Calculated properties

Formula; Case; Method; Remark; Stable charge q between the valence and conduction band edges of a-InGa3Zn2O8 [e]
H_i near the a-HfO2/a-InGa3Zn2O8 interface; 6.3 Å into the amorphous InGa3Zn2O8 from interface 1, bonded to 1 O at charge +1, bonded to 1 Ga + 1 Zn at charge -1; TASK; "one site in one model; shallow levels aren't counted; includes a wider rearrangement of the stack"; 1
missing O atom near the interface of amorphous Al2O3 with amorphous InGa3Zn2O8; 0.8 Å into the amorphous InGa3Zn2O8 from interface 2; TASK; "one site in one model; shallow levels aren't counted; a lower structure may be missing"; 2